rhombohedral Be3CdSeTe3 [R3m] / r²SCAN+rVV10 / computed E_g: 1.27 eV
rhombohedral VNbCN [R-3m] / HSE03 / computed E_g: 0.00 eV
monoclinic Sc2InGaN4 [Pm], on the lattice of Sc2InAlN4 / HSE06 / computed E_g: 2.80 eV
wurtzite cadmium sulfide / B3PW91 / computed E_g: 2.32 eV; vs experiment: band gap = 2.42 eV (bulk)
trigonal SrMg2SbBi [P3m1] / TM / computed E_g: 0.86 eV
monoclinic Hf2SnPtSe8 [P2/m], +1.2% uniaxial strain along [100] / HSE06+D3(BJ) / computed E_g: 0.00 eV
CdAs2 [I4122] / r²SCANh / computed E_g: 1.09 eV; vs experiment: band gap = 1.0 eV (298 K)
tetragonal TaNbCo6Al4 [I4/mmm], -0.75% biaxial strain in the (001) plane / r²SCAN+rVV10 / computed E_g: 0.00 eV